CdGeO3 [No. 167] by PBEsol (remark: without LO-TO splitting) => highest phonon wavenumber at q = 0 (without LO–TO splitting) 721 cm⁻¹
CBrN [No. 59], at 1.5 GPa by PET-OMat-S+D3(BJ) (machine-learned potential) (remark: without LO-TO splitting) => highest phonon wavenumber at q = 0 (without LO–TO splitting) 2228 cm⁻¹